{"formula": "vacant O site near the boundary between non-crystalline Al₂O₃ and non-crystalline SiO₂", "case": "2-coordinated site (all Si) in amorphous SiO₂, 4.7 Å away from interface 1", "xc": "hybrid DFT (HSE06)", "remark": "one site in one model; this method missed its lab check", "transition level above valence band of amorphous Al2O3 (+2/0) [eV]": 2.18, "transition level below conduction band of amorphous Al2O3 (+2/0) [eV]": 3.26, "transition level above valence band of amorphous SiO2 (+2/0) [eV]": 2.69, "transition level below conduction band of amorphous SiO2 (+2/0) [eV]": 4.78}